First-principles data

Formula & Method & Remark & Activation barrier from the adsorbed reactant [eV] \\
\hline
H abstraction from adsorbed SiH$_2$OC(CF$_3$)(CHC(CF$_3$)(O)), giving SiHOC(CF$_3$)(CHC(CF$_3$)(O))* + H*, on Ru(0001) & rev-vdW-DF2 & this method missed its lab check & 0.05 \\